Simulation summary

Task: estimate the DFT (PBE) result for the (010) surface of TaWO4 (space group Cmmm) (3.5 Å film).
Answer: ⟨dNN⟩ 1.984 Å, vertical distance between the film's topmost and bottommost nuclei 2.659 Å and shortest interatomic distance 1.928 Å

Q: What does DFT (PBEsol) give for the tetragonal YInN₂ (001) surface (space group I4₁/amd) (slab thickness = 4.6 Å)?
A: The ⟨dNN⟩ is 2.251 Å, the vertical distance between the film's topmost and bottommost nuclei is 2.420 Å and the shortest interatomic distance is 2.235 Å.

Q: What does DFT (PBEsol) give for the (110) surface of B2 TiRu (space group Pm-3m) (12.9 Å film)?
A: The ⟨dNN⟩ is 2.594 Å, the vertical distance between the film's topmost and bottommost nuclei is 10.81 Å and the shortest interatomic distance is 2.509 Å.

Q: What does DFT (PBE) give for the tetragonal ZrTiN₂ (110) surface (space group P4/mmm) (slab thickness = 8.9 Å)?
A: The ⟨dNN⟩ is 2.128 Å, the vertical distance between the film's topmost and bottommost nuclei is 6.830 Å and the shortest interatomic distance is 2.009 Å.

Task: estimate the DFT (PBEsol) result for the (100) surface of Ba2Mn2OSe2F2 (space group I4/mmm) (8.5 Å film).
Answer: ⟨dNN⟩ 2.361 Å, vertical distance between the film's topmost and bottommost nuclei 6.534 Å and shortest interatomic distance 1.867 Å

Task: estimate the DFT (PBEsol) result for the (11-20) surface of millerite (NiS) (space group R3m) (18.8 Å film).
Answer: ⟨dNN⟩ 2.196 Å, vertical distance between the film's topmost and bottommost nuclei 17.45 Å and shortest interatomic distance 2.161 Å

Task: estimate the DFT (r2SCAN) result for the monoclinic KO₃Cl (010) surface (space group P2₁/m) (slab thickness = 5.6 Å).
Answer: ⟨dNN⟩ 1.717 Å, vertical distance between the film's topmost and bottommost nuclei 5.073 Å and shortest interatomic distance 1.471 Å

Q: What does rev-vdW-DF2 give for a 2D sheet of trigonal MoSeTe (space group P3m1) (4-layer stack)?
A: The ⟨dNN⟩ is 2.610 Å, the distance between the outermost atomic planes is 23.82 Å and the mean layer spacing is 6.777 Å.

Q: What does DFT (PBEsol) give for a (001)-oriented surface of orthorhombic strontium zirconium oxide (SrZrO₃) (space group Pnma) (slab thickness = 8.6 Å)?
A: The ⟨dNN⟩ is 2.111 Å, the vertical distance between the film's topmost and bottommost nuclei is 7.566 Å and the shortest interatomic distance is 1.920 Å.

Q: What does PBE+D3(BJ) give for a 2D sheet of monoclinic HfSnS₄ (space group C2/m) (2-layer stack)?
A: The ⟨dNN⟩ is 2.549 Å, the distance between the outermost atomic planes is 8.788 Å and the mean layer spacing is 5.845 Å.

Q: What does DFT (PBE) give for the (100) surface of CaMn2Pb2 (space group I4/mmm) (9.0 Å film) (remark: not the ground state)?
A: The ⟨dNN⟩ is 2.912 Å, the vertical distance between the film's topmost and bottommost nuclei is 7.755 Å and the shortest interatomic distance is 2.754 Å.

Q: What does PBE+D3(BJ) give for a 2D sheet of monoclinic HfZrS₃Te (space group Cm) (layer count 1)?
A: The ⟨dNN⟩ is 2.591 Å, the distance between the outermost atomic planes is 3.352 Å, the a-axis length is 3.693 Å and the unit-cell parameter b is 6.388 Å.

Q: What does DFT (PBE) give for the orthorhombic Ni₂GeSi (100) surface (space group Pmn2₁) (slab thickness = 3.4 Å)?
A: The ⟨dNN⟩ is 2.226 Å, the vertical distance between the film's topmost and bottommost nuclei is 2.238 Å and the shortest interatomic distance is 2.181 Å.

Task: estimate the DFT (PBEsol) result for the trigonal Si₃CGe₂ (112̄0) surface (space group P3m1) (slab thickness = 5.4 Å).
Answer: ⟨dNN⟩ 2.156 Å, vertical distance between the film's topmost and bottommost nuclei 4.745 Å and shortest interatomic distance 1.824 Å

Q: What does DFT (PBEsol) give for the orthorhombic AgAu₂ (010) surface (space group Immm) (slab thickness = 10.2 Å)?
A: The ⟨dNN⟩ is 2.845 Å, the vertical distance between the film's topmost and bottommost nuclei is 8.126 Å and the shortest interatomic distance is 2.833 Å.

Q: What does DFT (PBE) give for the chalcopyrite-type LiPN₂ (110) surface (slab thickness = 9.7 Å)?
A: The ⟨dNN⟩ is 1.719 Å, the vertical distance between the film's topmost and bottommost nuclei is 8.782 Å and the shortest interatomic distance is 1.528 Å.

Task: estimate the DFT (PBEsol) result for the tetragonal CuSnO₂ (100) surface (space group I4mm) (slab thickness = 3.8 Å).
Answer: ⟨dNN⟩ 1.967 Å, vertical distance between the film's topmost and bottommost nuclei 3.256 Å and shortest interatomic distance 1.921 Å

Q: What does DFT (PBE) give for a (100) film of WMoSi4 (about 9 Å thick ({110} on the underlying tetragonal axes), with Ta for the outermost Mo)?
A: The ⟨dNN⟩ is 2.561 Å, the distance between the outermost atomic planes is 6.965 Å and the nearest-neighbour separation between a substitutional atom and the host film is 2.640 Å.

Task: estimate the DFT (PBE) result for the beta-silicon nitride (0001) surface (slab thickness = 4.4 Å).
Answer: ⟨dNN⟩ 1.675 Å, vertical distance between the film's topmost and bottommost nuclei 3.605 Å and shortest interatomic distance 1.617 Å

Q: What does DFT (PBEsol) give for the orthorhombic YMn₂GeC (100) surface (space group Cmcm) (slab thickness = 5.6 Å)?
A: The ⟨dNN⟩ is 2.054 Å, the vertical distance between the film's topmost and bottommost nuclei is 3.815 Å and the shortest interatomic distance is 1.779 Å.

Task: estimate the PBE+D3(BJ) result for a 2D sheet of orthorhombic GaSBr (space group Pmmn) (2-layer stack).
Answer: ⟨dNN⟩ 2.459 Å, distance between the outermost atomic planes 13.32 Å and mean layer spacing 7.737 Å

Q: What does DFT (PBE) give for the hexagonal PdNi (112̄0) surface (space group P6̄m2) (slab thickness = 5.4 Å)?
A: The ⟨dNN⟩ is 2.466 Å, the vertical distance between the film's topmost and bottommost nuclei is 4.251 Å and the shortest interatomic distance is 2.389 Å.

Task: estimate the PBE+D3(BJ) result for a 2D sheet of hexagonal NbSSe (space group P6₃mc) (layer count 1).
Answer: ⟨dNN⟩ 2.512 Å, distance between the outermost atomic planes 3.243 Å and a-axis length 3.374 Å

Q: What does DFT (PBEsol) give for the orthorhombic Y₂Sc₂AlPN₄ (010) surface (space group Imm2) (slab thickness = 6.8 Å)?
A: The ⟨dNN⟩ is 2.160 Å, the vertical distance between the film's topmost and bottommost nuclei is 4.812 Å and the shortest interatomic distance is 1.972 Å.

Q: What does DFT (PBE) give for a (110)-oriented film of Ge₂N₂O (~9 Å thick, outermost N replaced by Sb)?
A: The ⟨dNN⟩ is 1.931 Å, the distance between the outermost atomic planes is 9.674 Å and the nearest-neighbour separation between a substitutional atom and the host film is 2.638 Å.

Task: estimate the DFT (PBEsol) result for the (101) surface of CuO (space group P42/mmc) (7.6 Å film).
Answer: ⟨dNN⟩ 1.856 Å, vertical distance between the film's topmost and bottommost nuclei 6.056 Å and shortest interatomic distance 1.819 Å

Q: What does DFT (PBE) give for the trigonal AlB₂P₂As (112̄0) surface (space group P3m1) (slab thickness = 5.2 Å)?
A: The ⟨dNN⟩ is 2.026 Å, the vertical distance between the film's topmost and bottommost nuclei is 4.352 Å and the shortest interatomic distance is 1.912 Å.

Task: estimate the DFT (PBEsol) result for the (111) surface of GdPd3 (space group Pm-3m) (7.1 Å film).
Answer: ⟨dNN⟩ 2.828 Å, vertical distance between the film's topmost and bottommost nuclei 4.826 Å and shortest interatomic distance 2.815 Å

Q: What does PBE+D3(BJ) give for a 2D sheet of monoclinic InSb₃Se₃Te₃ (space group Cm) (layer count 1)?
A: The ⟨dNN⟩ is 2.846 Å, the distance between the outermost atomic planes is 7.307 Å, the a-axis length is 4.129 Å and the unit-cell parameter b is 7.092 Å.

Q: What does DFT (PBEsol) give for the orthorhombic GeSi₄C (010) surface (space group Imm2) (slab thickness = 3.7 Å)?
A: The ⟨dNN⟩ is 2.207 Å, the vertical distance between the film's topmost and bottommost nuclei is 2.737 Å and the shortest interatomic distance is 1.934 Å.

Task: estimate the DFT (PBEsol) result for the (001) surface of rock-salt InN (space group Fm-3m) (18.6 Å film).
Answer: ⟨dNN⟩ 2.315 Å, vertical distance between the film's topmost and bottommost nuclei 16.25 Å and shortest interatomic distance 2.301 Å

Task: estimate the DFT (PBEsol) result for the orthorhombic TiNbSi₄ (010) surface (space group Amm2) (slab thickness = 7.0 Å).
Answer: ⟨dNN⟩ 2.469 Å, vertical distance between the film's topmost and bottommost nuclei 5.744 Å and shortest interatomic distance 2.372 Å